{"compound": "hexagonal diplatinum silicide", "system": "(10-10) face, 11.2 Å slab", "method": "PET-OMat-S (machine-learned potential)", "remark": "doubtful: the cells may differ in a second way, such as a distortion that only some of them made, so their differences needn't come from the stated change", "surface energy [J/m²]": 1.37}
{"compound": "TaNb2CN2", "space_group": "Imm2", "system": "(010) face, 6.6 Å slab", "method": "PBEsol", "surface energy [J/m²]": 1.73}
{"compound": "VTaO4", "space_group": "Cmmm", "system": "(010) face, 10.1 Å slab", "method": "PET-OMat-S (machine-learned potential)", "surface energy [J/m²]": 0.58}
{"compound": "SrCuZnGe2", "space_group": "I-4m2", "system": "(100) face, 6.3 Å slab", "method": "PBEsol", "surface energy [J/m²]": 1.07}